Simulation summary

| Compound | System | Functional | Remark | Result |
|---|---|---|---|---|
| α-cristobalite SiO2(101) with 4.9 single silanols per nm² | etch step (*O)SiF3 + HF(g) + HF(g) → *OH + HF(g) + SiF4(g) (HF breaking the last Si-O back bond, with a second HF as the proton's relay; once the site has reacted with 2 HF), 1.63 nm² cell | HSE06-D3(BJ)//r2SCAN+rVV10 | r2SCAN+rVV10 missed its lab check on barriers; a higher saddle may lie on the way; the saddle covers only a later part of the step | activation energy from the adsorbed state 1.47 eV; E_TS − E_separated reactants 0.25 eV |
| (0001)-oriented beta-Si3N4 with surface concentrations of 6.0 NH2/nm2 and 6.0 NH/nm2 | reaction N-Zr(C5H5)(NMe2)2* + N2H4 → N-Zr(C5H5)(NMe2)(NHNH2)* + HNMe2 (co-reactant's ligand exchange; following N-H* + ZrCp(NMe2)3 → N-Zr(C5H5)(NMe2)2* + HNMe2; the grafted Zr is bonded to one NH of the surface), 1.50 nm² cell | HSE06-D3(BJ)//r2SCAN+rVV10 with a ωB97M-V cluster correction | r2SCAN+rVV10 missed its lab check on barriers | activation energy from the adsorbed state 0.94 eV; barrier height measured from the separated reactants 0.44 eV; E(TS) − E(adsorbed products) 0.55 eV; overall E_a (max. rise from any state to a later state, incl. desorption) 0.94 eV |
| CH3-passivated Si(111) with one CH3 per outermost Si atom | etch step (*Si)3Si(CH3) + HCl(g) → (*Si)3SiCl + CH4(g) (HCl replacing CH3), 1.15 nm² cell | rev-vdW-DF2//r2SCAN+rVV10 | r2SCAN+rVV10 missed its lab check on barriers; a lower path may exist | activation energy from the adsorbed state 2.02 eV; energy of the transition state with respect to the infinitely separated reactants 1.89 eV; E(TS) − E(adsorbed products) 3.27 eV; overall E_a (max. rise from any state to a later one, incl. desorption) 2.02 eV |
| (001)-oriented GaAs with a clean c(4×4)α surface | reaction H2S(g) → SH* + H* (dissociative adsorption; SH goes to the Ga atom and H to the As atom) at the two atoms of one dimer (bare Ga and bare As), the dimer is the middle one of its block, 1.28 nm² cell | RPBE//r2SCAN+rVV10 | r2SCAN+rVV10 missed its lab check on barriers | activation energy from the adsorbed state 0.77 eV; E_TS − E(separated reactants) 0.57 eV; activation energy of the reverse reaction 0.84 eV |
| H-terminated Ge(111) (one H per surface Ge atom) | etch step Cl2(g) → Cl (on a further Ge) + Cl (on a further Ge), with the surface's Ge-Ge and Ge-Ge parted, and Ge-H formed (the first reaction of Cl2 near the Ge-Ge back bond of (*Ge)GeCl3; once the site has reacted with 2 HCl), 1.25 nm² cell | rev-vdW-DF2//r2SCAN+rVV10 | r2SCAN+rVV10 missed its lab check on barriers; another bond may react more easily | activation energy from the adsorbed state 0.33 eV; energy of the transition state with respect to the infinitely separated reactants -0.01 eV; reverse barrier height 0.94 eV; effective barrier (largest energy rise from an earlier to a later state along the pathway) 0.33 eV |
| Si0.5Ge0.5(100) (2×1) reconstruction with one Cl on each atom of the dimers | etch step (*Ge)(*Si)(*SiCl)GeCl + Cl(g) → (*Si)(*SiCl)GeCl2 + *Ge• (Cl• breaking the Ge-Ge back bond), at a site where one Ge atom starts bonded to Cl at 2.16, Si at 2.41, Si at 2.47, Ge at 2.44 Å, 1.22 nm² cell | r2SCAN+rVV10 | this method missed its lab check on barriers; a structure isn't fully relaxed; its electronic state is in doubt; one random arrangement of the alloy; other bonds change too; semilocal DFT tends to lower or remove radicals' barriers; the saddle may be that of another motion | E_a from an intermediate 0.34 eV; backward barrier from an intermediate 1.30 eV; overall activation energy, taken as the largest climb from any state to a later one 0.34 eV |